Calculated properties

AuCuSn2 (P-3m1), (11-20) surface, 8.5 Å film; DFT-PBEsol; density of states within about 0.2 eV of the Fermi energy 0.431 states/eV per atom
(110) WGeSi surface (No. 107), 11.5 Å thick; rev-vdW-DF2; density of states within about 0.2 eV of the Fermi energy 0.579 states/eV per atom
FeB-type titanium monosilicide; rev-vdW-DF2; density of states within about 0.2 eV of the Fermi energy 0.290 states/eV per atom
CrB-type calcium monosilicide (No. 63); DFT-PBE; density of states within about 0.2 eV of the Fermi energy 0.452 states/eV per atom